Relaxed structures from a DFT study of Sr on Al's site in Al2SbAs (P-4m2)

They can include metastable forms and reference structures, such as a clean host or a free molecule. Learned potentials proposed many of the starting structures, and made any amorphous part.

A periodic cell (Al23As12Sb12Sr, charge -1), relaxed in r2SCAN+rVV10 with forces of up to 0.18 eV/Å left:
48
Lattice="-4.1789 -8.3578 -5.9181 4.1789 -8.3578 5.9181 -8.3578 4.1789 5.9181" pbc="T T T"
Sr -4.128 -6.254 -3.647
As -6.867 -6.278 -2.75
Al -2.065 -12.519 -1.628
Al -6.41 -8.382 -1.605
Al -6.444 -4.162 -1.613
Al -1.922 -8.377 -1.522
Al -1.946 -4.14 -1.507
Sb -4.189 -8.328 -0.128
Sb -4.208 -4.202 -0.133
Sb -8.439 -4.12 0.05
Al -4.229 -10.44 1.489
Al -4.184 -6.26 1.508
Al -4.092 -2.103 1.497
Al -0.011 -10.545 1.565
Al 0.02 -6.264 1.591
Al -8.332 -6.249 1.582
Al -8.178 -2.045 1.597
Al 0.096 -1.984 1.57
As -6.273 -10.453 2.911
As -2.152 -10.465 2.878
As -6.231 -6.26 2.918
As -2.106 -6.264 2.89
As -6.096 -2.095 2.921
As -2.041 -2.074 2.889
As 2.041 -10.498 2.962
As 2.069 -6.29 2.979
As -10.391 -6.225 2.974
As -9.798 -2.07 3.329
Al -2.123 -8.37 4.236
Al -2.095 -4.166 4.248
Al -6.312 -12.554 4.281
Al -6.29 -8.354 4.275
Al 2.09 -8.398 4.3
Al -6.245 -4.174 4.289
Al -6.255 -0.003 4.29
Sb -8.355 -8.383 5.836
Sb -0.038 -8.37 5.837
Sb -0.018 -4.191 5.846
Sb -4.186 -8.363 5.866
Sb -4.164 -4.181 5.888
Sb -8.253 -4.229 6.013
Sb -4.226 -0.038 5.984
Sb -8.259 0.057 6.013
Al -0.228 -6.285 7.428
Al -4.286 -6.283 7.47
Al -4.224 -2.129 7.535
As -2.242 -6.284 8.834
Sb -4.195 -4.138 11.767

A periodic cell (Al23As12Sb12Sr, charge +1), relaxed in r2SCAN+rVV10 with forces of up to 0.12 eV/Å left:
48
Lattice="-4.1789 -8.3578 -5.9181 4.1789 -8.3578 5.9181 -8.3578 4.1789 5.9181" pbc="T T T"
As -2.105 -10.393 -2.974
As -6.261 -6.278 -3.009
Al -2.121 -4.271 -1.659
Al -2.155 -12.422 -1.585
Al -6.28 -8.288 -1.602
Al -2.136 -8.288 -1.617
Al -6.282 -4.257 -1.614
Sb -8.35 -8.355 0.029
Sb -4.196 -8.361 0.019
Sb -8.338 -4.16 0.021
Sb -4.168 -4.17 -0.04
Sb -4.188 -12.531 0.068
Sr -0.001 -14.624 0.668
Al -4.117 -6.236 1.546
Al -4.231 -10.421 1.644
Al -8.356 -6.256 1.582
Al -4.17 -2.117 1.584
Al 0.029 -6.255 1.732
Al -8.333 -2.103 1.666
Al -0.088 -10.313 1.82
Al -0.067 -2.219 1.822
As 2.064 -10.514 2.927
As -6.205 -6.201 2.88
As -10.438 -2.114 2.885
As -2.09 -6.259 3.014
As -6.227 -2.095 2.968
As -6.335 -10.441 3.06
As -2.182 -10.433 3.059
As 2.151 -6.257 3.098
As -2.159 -2.104 3.055
Al -6.176 -12.645 4.276
Al 2.048 -8.475 4.295
Al -6.184 -8.239 4.269
Al -6.229 -4.17 4.318
Al -6.225 -0.015 4.319
Al -2.104 -8.337 4.386
Al -2.106 -4.191 4.398
Sb -8.34 -7.562 5.63
Sb -8.332 3.385 5.629
Sb 0.02 -8.37 5.936
Sb -8.364 -4.114 5.899
Sb -8.367 -0.055 5.883
Sb -4.192 -8.372 5.968
Sb -4.198 -4.165 5.98
Al -4.194 -6.27 7.514
Al 0.038 -6.299 7.541
Al -4.191 -2.067 7.549
As -2.068 -6.334 8.81

A periodic cell (Al23As12Sb12Sr, atomic moments summing to 0.5 μB), relaxed in r2SCAN+rVV10 with forces of up to 0.13 eV/Å left:
48
Lattice="-4.1789 -8.3578 -5.9181 4.1789 -8.3578 5.9181 -8.3578 4.1789 5.9181" pbc="T T T"
Sr -3.919 -6.149 -3.426
As -6.742 -6.282 -2.948
Al -6.436 -8.345 -1.666
Al -6.484 -4.214 -1.654
Al -2.126 -12.573 -1.646
Al -1.945 -8.431 -1.487
Al -1.931 -4.109 -1.443
Sb -4.233 -8.33 -0.158
Sb -4.245 -4.214 -0.156
Sb -8.452 -4.144 0.044
Al -4.234 -10.446 1.45
Al -4.199 -6.272 1.486
Al -4.096 -2.106 1.469
Al -8.343 -6.264 1.579
Al 0.005 -6.277 1.582
Al -8.188 -2.063 1.589
Al 0.092 -1.905 1.645
Al -0.013 -10.597 1.658
As -6.273 -10.451 2.878
As -2.185 -10.487 2.877
As -6.243 -6.262 2.905
As -2.126 -6.281 2.866
As -6.093 -2.097 2.9
As -2.065 -2.068 2.88
As 2.069 -10.493 3.001
As -10.377 -6.248 2.999
As -9.559 -2.088 3.555
Al -6.257 -8.365 4.237
Al -2.15 -8.383 4.22
Al -2.12 -4.175 4.214
Al -6.314 -12.518 4.277
Al 2.052 -8.361 4.318
Al -6.246 -4.174 4.27
Al -6.274 -0.012 4.285
Sb -8.362 -8.438 5.801
Sb -0.083 -8.363 5.834
Sb -0.062 -4.203 5.825
Sb -8.383 -12.352 5.88
Sb -4.199 -8.369 5.875
Sb -4.172 -4.188 5.873
Sb -4.228 -0.016 5.946
Sb -8.249 -4.307 6.01
Sb -8.243 0.127 6.054
Al -0.279 -6.279 7.429
Al -4.28 -6.276 7.466
Al -4.212 -2.117 7.485
As -2.262 -6.27 8.867
As -6.282 -2.127 8.854

A periodic cell (Al23As12Sb12Sr, charge +1), relaxed in r2SCAN+rVV10 with forces of up to 0.15 eV/Å left:
48
Lattice="-4.1789 -8.3578 -5.9181 4.1789 -8.3578 5.9181 -8.3578 4.1789 5.9181" pbc="T T T"
As -6.319 -6.286 -2.977
Al -2.124 -8.357 -1.654
Al -2.193 -12.418 -1.643
Al -6.253 -8.339 -1.639
Al -6.309 -4.275 -1.585
Al -2.036 -4.257 -1.572
Sb -4.157 -4.18 -0.058
Sb -8.319 -8.368 -0.005
Sb -4.169 -8.38 -0.019
Sb -8.368 -4.148 0.017
Sb -4.185 -12.547 0.059
Sr 0.125 -14.314 0.98
Al -8.344 -6.264 1.542
Al -4.089 -6.259 1.507
Al -4.237 -10.426 1.62
Al -0.04 -2.256 1.646
Al -4.117 -2.124 1.565
Al 0.036 -6.362 1.734
Al -8.274 -2.112 1.671
Al -0.045 -10.443 1.958
As -6.179 -6.203 2.827
As -10.474 -6.227 2.862
As -6.165 -2.081 2.946
As 2.122 -10.487 3.026
As -6.329 -10.424 3.035
As -2.085 -6.312 2.998
As -10.283 -2.111 3.014
As -2.088 -2.136 2.991
As -2.204 -10.453 3.073
As 2.15 -6.265 3.059
Al -6.178 -8.22 4.233
Al -6.251 -12.599 4.304
Al -6.16 -4.173 4.256
Al -6.219 -0.012 4.319
Al -2.139 -8.363 4.405
Al 2.078 -8.401 4.355
Al -2.079 -4.207 4.354
Sb -8.372 -7.377 5.55
Sb -8.321 -4.315 5.822
Sb -8.351 3.748 5.78
Sb -0.007 -8.367 5.933
Sb -8.308 -0.186 5.934
Sb -4.231 -8.373 5.989
Sb -4.167 -4.181 5.959
Al -4.192 -6.264 7.532
Al -4.182 -2.071 7.52
Al -0.006 -6.307 7.552
As -2.096 -6.304 8.851

A periodic cell (Al23As12Sb12Sr, charge +1), relaxed in r2SCAN+rVV10 with forces of up to 0.13 eV/Å left:
48
Lattice="-4.1789 -8.3578 -5.9181 4.1789 -8.3578 5.9181 -8.3578 4.1789 5.9181" pbc="T T T"
As -6.601 -6.376 -2.791
Al -2.207 -12.447 -1.679
Al -2.142 -8.397 -1.695
Al -6.321 -8.461 -1.583
Al -2.03 -4.275 -1.557
Al -6.392 -4.307 -1.518
Sb -4.18 -4.214 -0.075
Sb -4.176 -8.421 -0.049
Sb -8.438 -4.163 0.048
Sb -0.015 -0.036 -0.004
Sr -0.122 -14.01 1.519
Al -8.352 -6.293 1.542
Al -4.097 -6.302 1.475
Al -0.054 -2.13 1.534
Al -4.244 -10.467 1.588
Al -4.132 -2.151 1.557
Al 0.021 -6.35 1.711
Al -8.278 -2.12 1.658
Al -0.047 -10.402 1.949
As -10.505 -6.259 2.825
As -6.172 -6.246 2.801
As -6.175 -2.104 2.937
As -6.321 -10.452 2.991
As -2.095 -6.37 2.966
As 2.111 -6.307 3.035
As -2.082 -2.18 2.95
As -10.244 -2.129 3.036
As -2.214 -10.518 3.053
As 2.106 -10.486 3.055
Al -6.172 -8.273 4.203
Al -6.138 -4.209 4.214
Al -6.325 -12.575 4.329
Al -2.059 -4.252 4.314
Al -6.244 -0.038 4.318
Al -2.149 -8.415 4.388
Al 2.086 -8.395 4.398
Sb -8.354 -7.385 5.51
Sb -8.323 -4.405 5.749
Sb -0.038 -8.392 5.934
Sb -4.157 -4.21 5.925
Sb -8.319 -0.144 5.941
Sb -4.242 -8.396 5.97
Sb -0.001 -4.243 5.969
Sb -4.193 -0.068 5.955
Al -4.247 -6.285 7.516
Al -4.21 -2.128 7.531
Al -0.146 -6.341 7.573
As -2.21 -6.302 8.898

A periodic cell (Al23As12Sb12Sr, atomic moments summing to 0.5 μB), relaxed in r2SCAN+rVV10:
48
Lattice="-4.1789 -8.3578 -5.9181 4.1789 -8.3578 5.9181 -8.3578 4.1789 5.9181" pbc="T T T"
As -6.684 -6.348 -2.847
Al -2.229 -12.541 -1.741
Al -6.374 -8.412 -1.604
Al -2.04 -8.405 -1.565
Al -6.459 -4.265 -1.575
Al -1.962 -4.222 -1.505
Sb -4.209 -8.377 -0.079
Sb -4.215 -4.209 -0.125
Sb -0.055 -16.482 -0.008
Sb -8.462 -4.165 0.053
Al -4.227 -10.472 1.508
Al -4.156 -6.271 1.484
Al -4.133 -2.128 1.518
Al -0.007 -1.885 1.542
Al -8.365 -6.284 1.579
Al -0.014 -6.229 1.592
Al -8.22 -2.106 1.633
Al -0.027 -10.386 1.673
Sr 0.033 -13.931 1.944
As -6.288 -10.494 2.908
As -2.169 -10.53 2.928
As -2.116 -6.307 2.912
As 2.056 -6.33 2.945
As -10.484 -6.224 2.898
As -6.214 -6.248 2.86
As -6.143 -2.11 2.944
As -2.081 -2.11 2.909
As 2.058 -10.527 2.987
As -10.024 -2.136 3.197
Al -6.181 -8.367 4.171
Al -6.358 -12.556 4.324
Al -2.139 -8.409 4.273
Al 2.07 -8.397 4.335
Al -6.233 -4.201 4.281
Al -2.103 -4.205 4.259
Al -6.27 -0.021 4.312
Sb -8.386 -7.824 5.454
Sb -4.21 -8.405 5.908
Sb -0.06 -8.386 5.87
Sb -8.313 -4.18 5.935
Sb -4.173 -4.209 5.898
Sb -0.038 -4.237 5.886
Sb -4.218 -0.047 5.962
Sb -8.288 0.102 6.006
Al -4.266 -6.298 7.483
Al -0.208 -6.319 7.497
Al -4.226 -2.135 7.509
As -2.237 -6.292 8.881

A periodic cell (Al23As12Sb12Sr, atomic moments summing to 0.5 μB), relaxed in r2SCAN+rVV10 with forces of up to 0.12 eV/Å left:
48
Lattice="-4.1789 -8.3578 -5.9181 4.1789 -8.3578 5.9181 -8.3578 4.1789 5.9181" pbc="T T T"
Sr -3.894 -6.594 -3.67
As -6.657 -6.234 -2.893
Al -2.066 -12.544 -1.606
Al -6.406 -8.303 -1.608
Al -6.42 -4.168 -1.62
Al -2.014 -4.101 -1.505
Al -1.902 -8.389 -1.431
Sb -4.197 -8.314 -0.107
Sb -4.231 -4.192 -0.096
Sb -8.425 -4.127 0.058
Al -4.201 -10.435 1.487
Al -4.177 -6.256 1.531
Al -4.075 -2.098 1.51
Al -0.012 -10.646 1.599
Al 0.014 -6.277 1.587
Al -8.324 -6.242 1.605
Al -8.159 -2.044 1.616
Al 0.096 -2.019 1.679
As -2.141 -10.463 2.893
As 2.068 -10.509 2.931
As -6.252 -10.444 2.896
As -6.229 -6.269 2.942
As -2.097 -6.254 2.899
As -6.079 -2.098 2.935
As -2.047 -2.038 2.929
As -10.365 -6.213 3.022
As -9.644 -2.053 3.501
Al -6.218 -12.552 4.218
Al -2.111 -8.365 4.241
Al 2.005 -8.385 4.213
Al -6.273 -8.371 4.289
Al -6.226 -4.183 4.3
Al -2.084 -4.156 4.256
Al -6.243 -0.006 4.29
Sb -0.031 -8.367 5.847
Sb -0.013 -4.183 5.848
Sb -8.344 -8.541 5.868
Sb -4.172 -8.369 5.877
Sb -4.145 -4.182 5.893
Sb -4.222 -0.001 5.979
Sb -8.288 0.078 5.973
Sb -8.212 -4.305 6.051
Al -0.159 -6.278 7.428
Al -4.231 -6.284 7.467
Al -4.191 -2.113 7.506
As -2.171 -6.301 8.822
As -6.271 -2.085 8.856
Sb -4.197 -4.354 11.586

A periodic cell (Al23As12Sb12Sr, charge -1), relaxed in r2SCAN+rVV10 with forces of up to 0.15 eV/Å left:
48
Lattice="-4.1789 -8.3578 -5.9181 4.1789 -8.3578 5.9181 -8.3578 4.1789 5.9181" pbc="T T T"
Sr -3.899 -6.177 -3.62
As -6.698 -6.239 -2.93
Al -6.386 -8.312 -1.672
Al -6.433 -4.158 -1.671
Al -2.054 -12.498 -1.634
Al -1.908 -8.381 -1.515
Al -1.913 -4.074 -1.5
Sb -4.19 -8.292 -0.155
Sb -4.201 -4.168 -0.172
Sb -8.373 -8.338 0.013
Sb -8.42 -4.104 0.007
Al -4.219 -10.407 1.461
Al -4.163 -6.221 1.477
Al -4.064 -2.068 1.463
Al 0.015 -10.521 1.563
Al -8.317 -6.215 1.562
Al 0.039 -6.237 1.58
Al -8.166 -2.023 1.557
Al 0.121 -1.932 1.572
As -6.259 -10.411 2.893
As -2.142 -10.434 2.852
As -6.211 -6.217 2.887
As -2.094 -6.233 2.87
As -6.072 -2.06 2.879
As -2.024 -2.039 2.866
As 2.077 -10.448 2.958
As -10.365 -6.206 2.966
As -9.583 -2.045 3.481
Al -6.285 -8.303 4.249
Al -2.119 -8.344 4.214
Al -2.091 -4.128 4.22
Al -6.322 -12.507 4.279
Al 2.115 -8.343 4.305
Al -6.232 -4.132 4.261
Al -6.25 0.019 4.271
Sb -8.341 -8.363 5.829
Sb -4.184 -8.324 5.848
Sb -0.036 -8.327 5.815
Sb -0.02 -4.159 5.82
Sb -8.362 -12.42 5.882
Sb -4.152 -4.145 5.867
Sb -8.226 -4.212 6.009
Sb -8.231 0.104 6.025
Al -0.217 -6.245 7.417
Al -4.252 -6.242 7.456
Al -4.194 -2.074 7.492
As -2.214 -6.245 8.836
As -6.256 -2.074 8.873

A periodic cell (Al23As12Sb12Sr, charge -1), relaxed in r2SCAN+rVV10 with forces of up to 0.16 eV/Å left:
48
Lattice="-4.1789 -8.3578 -5.9181 4.1789 -8.3578 5.9181 -8.3578 4.1789 5.9181" pbc="T T T"
Sr -4.192 -6.064 -3.776
As -6.861 -6.312 -2.695
Al -2.098 -12.475 -1.687
Al -6.382 -8.41 -1.578
Al -1.971 -8.347 -1.559
Al -6.43 -4.179 -1.582
Al -1.956 -4.128 -1.539
Sb -4.18 -8.345 -0.092
Sb -4.188 -4.203 -0.124
Sb -8.446 -4.112 0.047
Al -4.21 -10.461 1.508
Al -0.011 -10.523 1.509
Al -4.166 -6.257 1.513
Al -4.098 -2.113 1.519
Al 0.044 -1.965 1.549
Al 0.004 -6.261 1.576
Al -8.349 -6.243 1.571
Al -8.195 -2.043 1.606
As -2.126 -10.49 2.883
As 2.028 -10.475 2.936
As -6.268 -10.445 2.909
As -2.1 -6.28 2.911
As -10.438 -6.188 2.929
As -6.22 -6.223 2.888
As -6.113 -2.072 2.926
As -2.05 -2.097 2.917
As 2.051 -6.271 2.964
As -9.895 -2.057 3.26
Al -6.254 -8.316 4.22
Al -6.335 -12.526 4.302
Al -2.109 -8.393 4.252
Al 2.075 -8.371 4.294
Al -6.24 -4.156 4.284
Al -2.088 -4.188 4.277
Al -6.255 0.018 4.303
Sb -8.353 -8.287 5.695
Sb -4.187 -8.361 5.864
Sb -0.033 -8.377 5.862
Sb 4.13 -8.274 5.865
Sb -4.169 -4.183 5.898
Sb 0.003 -4.21 5.862
Sb -8.281 -4.203 5.971
Sb -4.221 -0.042 5.991
Sb -8.281 0.065 6.001
Al -4.278 -6.283 7.477
Al -0.206 -6.296 7.467
Al -4.228 -2.128 7.542
As -2.236 -6.264 8.846

A periodic cell (Al47As24Sb24Sr, atomic moments summing to 0.5 μB), relaxed in r2SCAN+rVV10 with forces of up to 0.19 eV/Å left:
96
Lattice="0 8.3578 11.8363 8.3578 -12.5367 0 8.3578 12.5367 0" pbc="T T T"
Sb 8.356 -12.385 0.025
Sb 4.17 -4.167 0.007
Sb 8.364 -4.214 0.042
Sb 12.541 -4.173 0.007
Sb 8.366 0.008 0.049
Sb 8.357 8.426 0.024
Al 8.357 -6.354 1.604
Al 4.193 -2.075 1.595
Al 8.362 -2.1 1.632
Al 12.528 -2.077 1.592
Al 4.355 2.096 1.58
Al 8.393 2.118 1.614
Al 12.364 2.09 1.567
Al 4.192 6.264 1.588
Al 8.359 6.299 1.601
Al 12.527 6.265 1.581
Al 8.355 10.551 1.614
Sr 8.575 -10.327 2.475
As 6.249 -6.289 2.959
As 10.463 -6.281 2.965
As 6.264 -2.088 2.981
As 10.455 -2.087 2.982
As 6.382 2.095 2.968
As 10.384 2.096 2.999
As 6.27 6.274 2.965
As 10.446 6.271 2.964
As 6.251 10.471 2.968
As 10.462 10.462 2.967
As 14.157 2.087 3.127
As 2.898 2.099 3.469
Al 6.256 -4.193 4.323
Al 10.451 -4.185 4.332
Al 6.276 0.011 4.338
Al 10.441 0.003 4.349
Al 6.279 4.177 4.329
Al 10.441 4.187 4.342
Al 6.262 8.368 4.319
Al 10.444 8.361 4.321
Al 2.235 -0.058 4.427
Al 14.493 0.007 4.36
Al 14.48 4.177 4.356
Al 2.262 4.258 4.452
Sb 8.346 -8.372 5.831
Sb 8.347 12.574 5.842
Sb 8.35 -4.178 5.914
Sb 8.355 -0.005 5.947
Sb 8.355 4.191 5.939
Sb 4.185 8.361 5.933
Sb 8.352 8.366 5.914
Sb 12.525 8.351 5.929
Sb 4.263 -0.059 6.048
Sb 12.482 -0.026 6.011
Sb 12.475 4.223 6.006
Sb 4.291 4.263 6.061
Al 8.36 -6.285 7.479
Al 8.361 -2.103 7.532
Al 4.189 2.099 7.543
Al 8.359 2.093 7.531
Al 12.538 2.102 7.541
Al 8.359 6.282 7.526
Al 8.358 10.477 7.475
Al 8.362 14.644 7.479
Al 4.242 6.336 7.616
Al 12.512 6.301 7.573
Al 4.168 10.421 7.561
Al 12.569 10.39 7.587
As 6.29 -2.129 8.917
As 10.442 -2.115 8.898
As 6.273 2.096 8.905
As 10.449 2.103 8.891
As 2.083 6.27 8.873
As 10.419 6.282 8.914
As 14.637 6.266 8.875
As 6.289 10.462 8.878
As 10.426 10.453 8.875
As 6.289 14.645 8.87
As 10.43 14.649 8.867
As 6.325 6.304 8.954
Al 6.253 -0.016 10.239
Al 10.454 -0.004 10.226
Al 2.081 4.194 10.243
Al 14.633 4.188 10.245
Al 6.276 12.558 10.23
Al 10.432 12.559 10.216
Al 6.279 4.179 10.272
Al 10.443 4.178 10.262
Al 2.054 8.343 10.262
Al 14.653 8.332 10.277
Al 6.297 8.393 10.279
Al 10.416 8.366 10.251
Sb 8.357 -0.079 11.773
Sb 4.175 8.367 11.83
Sb 12.516 8.358 11.821
Sb 4.188 12.539 11.825
Sb 12.508 12.538 11.82
Sb 8.36 12.563 11.833

A periodic cell (Al47As24Sb24Sr, charge -1), relaxed in r2SCAN+rVV10 with forces of up to 0.15 eV/Å left:
96
Lattice="0 8.3578 11.8363 8.3578 -12.5367 0 8.3578 12.5367 0" pbc="T T T"
Sb 8.367 -4.154 0.029
Sb 8.365 0.024 0.03
Sb 8.367 8.352 0.009
Al 8.366 -6.302 1.542
Al 4.199 -2.074 1.593
Al 8.37 -2.068 1.617
Al 12.538 -2.075 1.587
Al 4.339 2.092 1.579
Al 8.368 2.11 1.606
Al 12.394 2.094 1.578
Al 4.194 6.266 1.582
Al 8.366 6.263 1.593
Al 12.538 6.267 1.58
Al 8.364 10.478 1.56
Sr 8.401 -10.422 2.278
As 6.27 -6.271 2.941
As 10.461 -6.268 2.943
As 6.277 -2.08 2.975
As 10.462 -2.08 2.975
As 6.358 2.096 2.969
As 10.377 2.096 2.971
As 6.276 6.269 2.958
As 10.455 6.272 2.958
As 6.266 10.457 2.956
As 10.463 10.458 2.951
As 2.714 2.094 3.317
As 14.073 2.093 3.264
Al 6.273 -4.188 4.318
Al 10.46 -4.185 4.321
Al 6.285 0.012 4.341
Al 10.449 0.011 4.341
Al 6.281 4.182 4.327
Al 10.446 4.184 4.326
Al 6.272 8.367 4.316
Al 10.463 8.369 4.315
Al 2.228 -0.036 4.391
Al 14.51 -0.026 4.381
Al 2.223 4.229 4.382
Al 14.508 4.218 4.371
Sb 8.364 -8.38 5.832
Sb 8.367 12.574 5.844
Sb 8.366 -4.176 5.913
Sb 8.368 -0.007 5.945
Sb 8.365 4.194 5.926
Sb 4.19 8.362 5.927
Sb 8.368 8.364 5.906
Sb 12.545 8.36 5.927
Sb 4.255 -0.045 6.021
Sb 12.484 -0.042 6.013
Sb 4.253 4.242 6
Sb 12.479 4.233 5.991
Al 8.365 -6.292 7.474
Al 8.367 -2.102 7.54
Al 4.194 2.109 7.52
Al 8.368 2.101 7.525
Al 12.544 2.107 7.519
Al 8.364 6.284 7.519
Al 8.366 10.476 7.472
Al 8.365 14.641 7.476
Al 4.232 6.306 7.569
Al 12.505 6.299 7.562
Al 4.151 10.415 7.574
Al 12.585 10.412 7.579
As 6.298 -2.122 8.925
As 10.437 -2.116 8.921
As 6.271 2.108 8.882
As 10.466 2.109 8.879
As 2.1 6.255 8.852
As 6.309 6.299 8.919
As 10.425 6.295 8.911
As 14.631 6.255 8.853
As 6.29 10.459 8.869
As 10.441 10.458 8.868
As 6.289 14.642 8.859
As 10.444 14.643 8.854
Al 6.293 0.013 10.24
Al 10.437 0.017 10.24
Al 2.089 4.184 10.234
Al 14.643 4.185 10.236
Al 6.282 12.556 10.223
Al 10.451 12.559 10.219
Al 6.288 4.188 10.256
Al 10.445 4.188 10.254
Al 2.059 8.317 10.256
Al 14.669 8.313 10.261
Al 6.296 8.384 10.26
Al 10.428 8.378 10.253
Sb 8.367 -4.164 11.819
Sb 8.364 -0.018 11.784
Sb 4.182 4.191 11.831
Sb 12.549 4.187 11.831
Sb 4.188 8.362 11.819
Sb 12.535 8.366 11.815
Sb 4.197 12.537 11.815
Sb 8.368 12.538 11.824
Sb 12.534 12.537 11.814

A periodic cell (Al47As24Sb24Sr, charge +1), relaxed in r2SCAN+rVV10:
96
Lattice="0 8.3578 11.8363 8.3578 -12.5367 0 8.3578 12.5367 0" pbc="T T T"
Sb 4.175 -4.183 0.018
Sb 12.534 -4.185 0.015
Sb 8.352 -4.102 -0.001
Sb 4.183 0.005 0.034
Sb 8.359 0.004 0
Sb 12.536 0.002 0.033
Sb 4.188 4.157 0.045
Sb 8.359 4.188 0.015
Sb 12.535 4.154 0.046
Sr 8.354 -10.476 0.876
Al 4.183 -2.098 1.612
Al 12.529 -2.1 1.612
Al 8.359 2.083 1.611
Al 4.178 6.27 1.612
Al 12.537 6.269 1.611
Al 8.357 -2.04 1.657
Al 4.222 2.076 1.673
Al 12.497 2.073 1.675
Al 8.357 6.237 1.668
Al 8.359 -6.11 1.774
Al 8.354 10.3 1.806
As 6.24 -6.256 3.019
As 10.475 -6.257 3.021
As 6.261 -2.089 2.992
As 10.45 -2.089 2.994
As 2.167 2.066 2.96
As 6.315 2.07 2.982
As 10.401 2.07 2.982
As 14.551 2.065 2.963
As 6.256 6.27 2.993
As 10.457 6.272 2.992
As 6.226 10.434 3.028
As 10.484 10.434 3.027
Al 2.114 0.037 4.344
Al 14.599 0.035 4.346
Al 2.099 4.119 4.303
Al 14.619 4.121 4.303
Al 6.28 4.159 4.326
Al 10.433 4.161 4.324
Al 6.256 -4.165 4.373
Al 10.454 -4.166 4.375
Al 6.268 -0.004 4.361
Al 10.444 -0.004 4.362
Al 6.253 8.346 4.38
Al 10.457 8.348 4.38
Sb 4.182 4.18 5.884
Sb 8.357 4.192 5.926
Sb 12.532 4.179 5.883
Sb 8.356 8.359 5.95
Sb 8.358 12.534 5.914
Sb 8.36 16.686 5.892
Sb 8.354 -4.174 5.951
Sb 4.188 -0.022 5.959
Sb 8.356 -0.017 5.953
Sb 12.526 -0.026 5.96
Sb 4.172 8.369 5.976
Sb 12.54 8.369 5.974
Al 8.359 -6.303 7.483
Al 4.138 2.11 7.479
Al 8.358 2.097 7.505
Al 12.576 2.107 7.479
Al 4.224 6.233 7.489
Al 12.49 6.234 7.487
Al 8.358 6.267 7.536
Al 8.362 10.46 7.529
Al 8.357 14.617 7.515
Al 8.36 -2.094 7.552
Al 4.173 10.449 7.581
Al 12.545 10.451 7.578
As 6.227 2.143 8.815
As 10.486 2.142 8.818
As 2.128 6.193 8.806
As 14.586 6.194 8.802
As 6.273 6.27 8.892
As 10.441 6.271 8.893
As 6.276 10.449 8.909
As 10.445 10.451 8.911
As 6.274 14.614 8.882
As 10.44 14.613 8.882
As 6.301 -2.097 8.953
As 10.415 -2.099 8.956
Al 6.19 0.079 10.199
Al 10.53 0.078 10.201
Al 2.107 4.156 10.24
Al 6.247 4.187 10.245
Al 10.459 4.187 10.246
Al 14.603 4.158 10.237
Al 2.171 8.255 10.189
Al 14.548 8.255 10.186
Al 6.261 8.354 10.255
Al 10.455 8.354 10.255
Al 6.262 12.539 10.261
Al 10.457 12.54 10.265
Sb 8.36 0.706 11.521
Sb 8.359 20.132 11.506
Sb 8.355 16.661 11.83

A periodic cell (Al47As24Sb24Sr, atomic moments summing to 0.5 μB), relaxed in r2SCAN+rVV10:
96
Lattice="0 8.3578 11.8363 8.3578 -12.5367 0 8.3578 12.5367 0" pbc="T T T"
Sb 8.363 -12.432 0.039
Sb 4.177 -4.167 0.005
Sb 8.366 -4.172 0.036
Sb 12.545 -4.172 0.005
Sb 8.367 0.018 0.038
Sb 8.363 8.383 0.019
Al 8.358 -6.322 1.566
Al 4.196 -2.076 1.602
Al 8.363 -2.077 1.628
Al 12.528 -2.078 1.598
Al 4.363 2.093 1.563
Al 8.379 2.114 1.607
Al 12.364 2.094 1.553
Al 4.195 6.267 1.593
Al 8.362 6.278 1.603
Al 12.527 6.269 1.588
Al 8.359 10.511 1.58
Sr 8.465 -10.37 2.43
As 6.26 -6.271 2.95
As 10.462 -6.267 2.953
As 6.271 -2.082 2.982
As 10.455 -2.081 2.982
As 6.371 2.096 2.987
As 10.38 2.098 2.995
As 6.274 6.272 2.967
As 10.45 6.269 2.966
As 10.463 10.45 2.962
As 6.259 10.457 2.96
As 14.073 2.094 3.228
As 2.811 2.094 3.396
Al 6.266 -4.185 4.327
Al 10.455 -4.179 4.331
Al 6.288 0.005 4.347
Al 10.448 0.005 4.348
Al 6.29 4.189 4.335
Al 10.448 4.191 4.34
Al 6.264 8.367 4.324
Al 10.456 8.359 4.327
Al 2.224 -0.071 4.412
Al 14.505 -0.03 4.372
Al 14.5 4.223 4.373
Al 2.238 4.264 4.42
Sb 8.358 -8.372 5.844
Sb 8.359 -4.179 5.915
Sb 8.367 4.192 5.941
Sb 4.185 8.363 5.934
Sb 8.359 8.364 5.911
Sb 12.538 8.357 5.932
Sb 8.357 12.566 5.85
Sb 4.265 -0.047 6.036
Sb 8.368 -0.008 5.952
Sb 12.483 -0.033 6.019
Sb 4.278 4.244 6.034
Sb 12.479 4.23 6.013
Al 8.361 -6.279 7.49
Al 8.363 -2.105 7.54
Al 4.191 2.102 7.545
Al 8.362 2.096 7.533
Al 12.539 2.102 7.542
Al 8.362 6.285 7.528
Al 8.358 10.467 7.482
Al 8.363 14.639 7.485
Al 4.222 6.324 7.595
Al 12.515 6.308 7.579
Al 4.157 10.415 7.576
Al 12.57 10.398 7.589
As 6.295 -2.118 8.924
As 10.435 -2.114 8.918
As 6.274 2.101 8.9
As 10.455 2.102 8.893
As 2.087 6.268 8.873
As 6.31 6.298 8.931
As 10.423 6.29 8.915
As 14.64 6.267 8.877
As 6.287 10.46 8.877
As 10.431 10.457 8.873
As 6.29 14.642 8.869
As 10.436 14.646 8.864
Al 10.433 0.005 10.246
Al 2.086 4.191 10.243
Al 14.638 4.188 10.246
Al 6.276 12.554 10.232
Al 10.437 12.558 10.223
Al 6.282 0 10.251
Al 6.282 4.187 10.267
Al 10.446 4.186 10.259
Al 2.048 8.336 10.276
Al 14.674 8.334 10.283
Al 6.295 8.385 10.27
Al 10.428 8.374 10.256
Sb 8.359 -0.06 11.808
Sb 4.184 8.358 11.829
Sb 12.532 8.355 11.822
Sb 4.189 12.544 11.824
Sb 12.519 12.548 11.816
Sb 8.36 12.552 11.832
